Calculated properties

| Compound | Space group | Method | Absorption of a small sphere in water (400 to 700 nm) [μm²/μm³] | Absorption of a small sphere in water (700 to 1350 nm) [μm²/μm³] |
|---|---|---|---|---|
| ScAuZn$_{4}$ | P6/mmm, No. 191 | DFT (r2SCAN) | 16 | 4.0 |
| Sr$_{2}$CaPd$_{7}$B$_{2}$ | R-3m, No. 166 | DFT (r2SCAN) | 21 | 6.3 |
| Zn2Ga2Al3 | P-1 | DFT (r2SCAN) | 4.9 | 1.4 |
| LaAl$_{7}$ | Fm-3m, No. 225 | DFT (r2SCAN) | 6.8 | 2.4 |
| La2AuGa | Amm2 | DFT (r2SCAN) | 27 | 6.0 |
| MgTiZn$_{2}$ | Fm-3m, No. 225 | DFT (r2SCAN) | 18 | 7.1 |
| MgPdSn | Pnma, No. 62 | DFT (r2SCAN) | 22 | 3.9 |
| TaNbCrRu | F-43m | DFT (r2SCAN) | 8.1 | 2.2 |
| NiP$_{4}$ | P2$_{1}$/c, No. 14 | DFT (r2SCAN) | 11 | 9.1 |
| Sc$_{2}$InAl$_{5}$ | Amm2, No. 38 | DFT (r2SCAN) | 11 | 4.0 |
| Zr$_{3}$Co$_{2}$Ru | P4/mmm, No. 123 | DFT (r2SCAN) | 10 | 5.9 |
| Ge3Se4 | C2/m | DFT (r2SCAN) | 8.6 | 7.4 |
| MgPd5 | C2/m | DFT (r2SCAN) | 19 | 4.3 |
| LaGdS$_{2}$ | R-3m, No. 166 | DFT (r2SCAN) | 53 | 7.0 |
| InGaSn$_{3}$ | P2$_{1}$/m, No. 11 | DFT (r2SCAN) | 7.1 | 1.7 |
| BaSi | Cmcm, No. 63 | DFT (r2SCAN) | 12 | 5.6 |
| LaCu$_{9}$Ag$_{2}$ | R-3m, No. 166 | DFT (r2SCAN) | 19 | 4.0 |
| Ti$_{2}$NbGe | P4/mmm, No. 123 | DFT (r2SCAN) | 13 | 4.2 |
| Zr3CBiN | P-3m1 | DFT (r2SCAN) | 21 | 4.3 |
| Zr$_{3}$TiSb$_{4}$ | R3, No. 146 | DFT (r2SCAN) | 12 | 5.1 |
| Y$_{2}$IrSi$_{3}$ | Fmmm, No. 69 | DFT (r2SCAN) | 11 | 6.2 |
| TaPdCu | P-6m2, No. 187 | DFT (r2SCAN) | 11 | 5.9 |
| Ba$_{3}$Pt$_{2}$Zn$_{2}$ | Immm, No. 71 | DFT (r2SCAN) | 24 | 8.0 |
| La4Ni2Ru | I-42d | DFT (r2SCAN) | 13 | 3.9 |